Computed values

zincblende InP, P-site O complexed with P-site O (O_{P}–O_{P}), charge 0, C2v symmetry, local vibrational mode: the 4th highest of 5, shared by the defect's O and O
functional: r2SCAN meta-GGA
modal KE fraction on the other defect O: 0.48
proportion of the vibrational mode's kinetic energy carried by one atom of the defect's oxygen pair: 0.39
angular deviation from ⟨110⟩ of the motion of the other atom of the defect's oxygen pair: 1 degrees